Within r²SCANh, trigonal Sr3SSe2 (P-3m1) is found to have a computed min. direct gap of 3.809 eV.
monoclinic Al2ZnCu2Se5 (Cm) was studied in r²SCANh, where its computed electronic band gap equals 1.62 eV.
trigonal Y2CaTe3 (P-3m1) was studied in r²SCAN+rVV10, where its mean atomic volume equals 29.8 A^3/atom.
trigonal WVN (P31m) was studied in PBEsol, where its bulk resistivity at room temperature equals 46.7 uOhm cm.
tetragonal VLi2RbO4 (I-42m) was studied in BLYP, where its conduction-band effective mass equals 3.73 m₀.
Within MACE-MPA-0 (machine-learned potential), rhombohedral Mo2Ti3 (R-3m) is found to have an elastic stiffness constant C44 of 49.11 GPa, a Poisson's ratio (Hill) of 0.346, an isotropic aggregate V_P of 5.592 km s⁻¹, a v_t (polycrystal) of 2.716 km s⁻¹ and an elastic Debye temperature θ_D of 359.2 K. In experiments on Ti0.6Mo0.4 (alloy, bcc (β), Im-3m), the Debye temperature is 365 K (calorimetric, low-temperature specific heat).
TiSn2 (I4/mcm) was studied in HSE06, where its mean density of states in a window of roughly ±0.2 eV centred on E_F equals 0.349 states/eV per atom.
tetragonal tristrontium aluminate (I4/mmm) was studied in PBEsol, where its m_h* (harmonic average over directions) equals 1.054 m₀, its Hill shear modulus equals 73.70 GPa, its Young's modulus (Voigt–Reuss–Hill average) equals 186.1 GPa, its elastic stiffness constant C11 equals 206.2 GPa and its elastic stiffness constant C12 equals 139.9 GPa.
trigonal CdScKF6 (P312) was studied in PBEsol, where its static dielectric constant κ equals 6.2.
monoclinic Os2Se5 (C2/m) was studied in PBEsol, where its lowest zone-center optical phonon frequency (negative if imaginary) equals 54.14 cm⁻¹.
Within mTASK, monoclinic BiYNa2Te4 (P2/m) is found to have a m_h* (harmonic average over directions) of 0.443 m₀.
Within r2SCAN, trigonal GeSi5C5Sn (P3m1) (-0.8% biaxial strain in the (0001) plane) is found to have a lowest zone-center optical phonon frequency (negative if imaginary) of 75.23 cm⁻¹.
monoclinic TlKRb2Cl4 (P2/m) (on the lattice of Rb2KTlBr4) was studied in revTPSS, where its computed min. direct gap equals 4.408 eV.
Zn2GeO4 (Cmc21) was studied in MS1, where its E_form equals -1.45 eV per atom.
trigonal CrTaC (P3m1) (+0.75% biaxial strain in the (11-20) plane) was studied in PBEsol (remark: without LO-TO splitting), where its ω_max(Γ) equals 684 cm⁻¹.
trigonal Sr2BaAs2 (P-3m1) was studied in PBEsol, where its Poisson's ratio (Hill) equals 0.290, its isotropic aggregate V_P equals 3.444 km s⁻¹, its v_t (polycrystal) equals 1.873 km s⁻¹ and its elastic Debye temperature θ_D equals 189.7 K.
Within PET-OMat-S (machine-learned potential), trigonal SnPb2S2Se (P3m1) is found to have a Hill shear modulus of 20.16 GPa, a Young's modulus (Voigt–Reuss–Hill average) of 52.11 GPa, an elastic stiffness constant C11 of 73.32 GPa, an elastic stiffness constant C12 of 26.28 GPa, an elastic stiffness constant C13 of 32.23 GPa and an elastic stiffness constant C33 of 51.88 GPa.
orthorhombic TaHf3CN3 (Pmmm) was studied in PBEsol, where its elastic Debye temperature θ_D equals 520.2 K.
orthorhombic TaNb3AsBi3 (Pmm2) was studied in WC, where its computed electronic band gap equals 0.00 eV.
Within LDA, CuAl2-type CuIn2 (+4.5% shear strain between [001] and [100]) (remark: without LO-TO splitting) is found to have an ω_max(Γ) of 179 cm⁻¹.
monoclinic TiTa3C2 (Pm) was studied in HSE06 (remark: doubtful: it includes the strain energy of another functional's geometry), where its E_form equals -0.78 eV per atom.
rhombohedral Cd2Ir3Zr2 (R-3m) (+1.2% uniaxial strain along [1-100]) was studied in r2SCAN, where its c equals 21.69 Å, its density equals 12.32 g/cm3, its average nearest-neighbor distance equals 2.730 Å, its minimum first-shell distance around Ir equals 2.673 Å, its largest Ir–ligand distance in the first coordination shell equals 3.126 Å and its average transverse strain equals -0.410 %.
Mo3Rh2Co (P-6m2) (at 4 GPa) was studied in PBEsol+SOC, where its magnetic moment equals 0.00 μB/atom.
Within HSE12s, Ir5Pt (Cmmm) is found to have a lowest zone-center optical phonon frequency (negative if imaginary) of 117.7 cm⁻¹.
monoclinic NiCoIr2 (C2/m) (+0.75% uniaxial strain along [100]) was studied in HSE06, where its magnetic moment equals 1.08 μB/atom.
Within r2SCAN, trigonal Zn2Ti3Hf (P-3m1) (on the lattice of HfTi3Al2) is found to have a magnetic moment of 0.64 μB/atom.
Within PBEsol, triclinic AlGa2InSb3As (P1) is found to have a mean atomic volume of 28.4 A^3/atom.
tetragonal GaRu2P (P4/mmm) (on the lattice of Ru2AlP) was studied in PBEsol, where its mean density of states in a window of roughly ±0.2 eV centred on E_F equals 0.195 states/eV per atom, its ⟨v_F⟩ equals 7.875 10⁵ m/s, its polarization-averaged intraband plasma energy equals 6.306 eV, its intraband plasma frequency ω_p (E ∥ ab) equals 6.730 eV, its c-axis unscreened plasma energy equals 5.359 eV and its orientation-averaged ρλ product equals 12.18 10⁻¹⁶ Ω m².
Within PET-OMat-S (machine-learned potential), tetragonal TaHfO4 (I41md) (remark: without LO-TO splitting) is found to have an ω_max(Γ) of 657 cm⁻¹.
Within HSE06, orthorhombic AlGaMgO4 (Imma) is found to have a mean atomic volume of 9.9 A^3/atom.
Within r2SCAN, ScPd2Ag (P4/mmm) is found to have a bulk resistivity at room temperature of 14.8 uOhm cm.
orthorhombic Bi2AlIn (Pmmn) was studied in LDA, where its mean density of states in a window of roughly ±0.2 eV centred on E_F equals 0.412 states/eV per atom.